| crystal | space group | functional | result |
|---|---|---|---|
| SbSnPS6 | R3 | r2SCAN meta-GGA | calculated maximum gap around the Fermi energy 0.480 eV; calculated energy of the lowest unoccupied state relative to the highest occupied state 0.480 eV |
| FrCoF3 | P63/mmc | HSE06 hybrid DFT | calculated maximum gap around the Fermi energy 3.764 eV; calculated energy of the lowest unoccupied state relative to the highest occupied state 3.764 eV; largest atomic spin magnetic moment 2.716 μB |